DFT results

α-cristobalite SiO2(101) surface with 2.4 OSi(CH3)3 and 2.4 OH groups per nm², surface C atom (bonded to 3 H and Si; 1.9 Å below the surface's top heavy atom; one of 2 alike) by PBEsol ΔSCF on r2SCAN+rVV10 geometries (remark: its lab check passed, but had no case like this; one of several forms of this termination) -> C 1s XPS binding energy on the vacuum scale with single-line experimental calibration 288.60 eV
gaseous Hf(GeH3)Cl3⁻, doublet, anion of: trichloro(germyl)hafnium by ωB97X-D3(BJ) -> minimum Hirshfeld atomic spin population ρs(Cl) 0.03, maximum Hirshfeld spin population on a single Cl atom 0.04
W (Im-3m), vacancy-trapped oxygen, equilibrated vacancies, P_H2O = P_H2 = 1 bar, provided no compound phase forms by RPBE on rescaled r2SCAN geometries (remark: not checked against measurements) -> log10 of the equilibrium concentration of dissolved O in atoms per host atom at 100 °C -49.3, log10 of the equilibrium concentration of dissolved O in atoms per host atom at 400 °C -27.8, log10 of the equilibrium concentration of dissolved O in atoms per host atom at 800 °C -17.7
gas-phase dissociation AlMe(NH2)⁺ → AlMe⁺ + NH2 by ωB97M-V//ωB97X-D3(BJ) (remark: not checked against measurements) -> reaction energy for dissociation at 0 K 4.34 eV
amorphous InGaZnO4 (cooled at 270 K/ps), Ga atom (bonded to 5 O; 3.54 Å from the defect) at interstitial H (charge +1; as a hydroxyl; nearest metals Ga at 2.3 Å, Ga at 2.5 Å, In at 3.2 Å, Ga at 3.4 Å and In at 3.5 Å) by r2SCAN (remark: not checked against measurements; a learned potential made the glass; includes a lasting rearrangement of the glass; without the cell's charged background, about 0.2 eV higher per unit of positive charge; with the core hole its sign may differ) -> Ga 1s binding energy shift without final-state effects, relative to the Ga average in the defect-free film -0.08 eV, ΔEB(Ga 1s, initial state) with respect to the same site in the defect-free cell -0.04 eV
(334)[1-10] Σ17 STGB in CsCl-structured RuAl by PBEsol (remark: not checked against measurements) -> separation work 4.36 J/m²
CO on CH-precovered Ir(111) (3.9 CH/nm²), lateral cell area: 1.03 nm² by RPBE//rev-vdW-DF2 (remark: the same calculation in rev-vdW-DF2 missed its lab check on clean surfaces) -> adsorbate binding energy (negative = attractive) -1.55 eV, ΔE_ads relative to the clean surface (positive = weaker adsorption) 0.25 eV
amorphous HfO2 with 6.7 × 10¹⁴ F atoms/cm², reaction aniline → NHPh* + H* (by N-H scission), lateral cell area 1.19 nm², under 10 Pa of gas by transition-state theory on ωB97M-V//r2SCAN+rVV10 (remark: r2SCAN+rVV10 missed its lab check on sticking probabilities; one patch of a glass that a learned potential made; the slab has a lower form; with estimated vibrations) -> log10 of the backward rate constant (s⁻¹) at 250 °C 11.1